| Formula | Symmetry | Case | Theory | Result |
|---|---|---|---|---|
| zirconium(III) nitride | Fm-3m | phosphorus trapped by the zirconium vacancy, P coordinated by 1 N | r²SCAN | closest P-N contact 1.72 Å; P–vacancy distance (vacancy on the nearest ideal Zr site) 0.96 Å |
| gaseous P(NH2)(NHtBu)2 | - | name: aminobis(tert-butylamino)phosphine | ωB97X-D3(BJ) | distance from the P centre to the nearest ligand N atom 1.690 Å; center-to-ligand d_max(P–N) 1.741 Å; smallest angle subtended at phosphorus by two bonded nitrogen atoms 93 degrees; largest nitrogen–phosphorus–nitrogen bond angle 107 degrees |